Computed values

* Li4Co3IrTe8 (R-3m): r2SCAN+rVV10 atomic volume 25.9 Å³ per atom
* LaInS2 (R-3m): AM05 hole effective mass (harmonic mean over directions) 0.380 m_e
* Cs2PbF2Br2Cl2 (Fmmm): PET-MAD-S 1.6 (machine-learned potential) E_form -1.87 eV per atom
* Bi3InSe6 (R-3m), R-3m-ordered, unlike-pair fraction 17%: rev-vdW-DF2 hole effective mass (harmonic mean over directions) 0.266 m_e, total-energy difference E − E(ordered R3m) 0.305 meV per atom